Calculated properties

DFT-r2SCAN predicts that monoclinic CSi4Sn3 in Cm has a volume of 20.9 A^3/atom.
DFT-r2SCAN predicts that rhombohedral Mg2Pd3Sn2(11-20) in R3m (4.5 Å film) has an average distance from each atom to its closest neighbor of 2.648 Å, a film thickness measured between the outermost atomic centers of 2.478 Å and a min. internuclear distance of 2.600 Å.
DFT-PBEsol predicts that tetragonal Ba4CuZn(101) in P4/mmm (11.5 Å film) has a specific surface energy of 0.47 J m⁻².
DFT-r2SCAN gives tetragonal CaH4Rb2 in I4/mmm a hole effective mass (harmonic mean over directions) of 1.692 mₑ.